According to DFT (PBE), In4AlGa3N7P (space group Pm) (+3% biaxial strain in the (001) plane) has a longest distance from P to its first shell of neighbours of 2.494 Å and a strain normal to the (001) plane of -2.303 %.
According to DFT (PBEsol), Pt10GaAlP2 (space group Pmmm) (+1.5% uniaxial strain along [100]) has a longest distance from P to its first shell of neighbours of 2.451 Å and a mean transverse strain of -0.572 %.
At the DFT (PBEsol) level, GaAlPAs (space group Pmm2) (+1% biaxial strain in the (001) plane) shows a longest distance from P to its first shell of neighbours of 2.390 Å and a strain normal to the (001) plane of -0.977 %.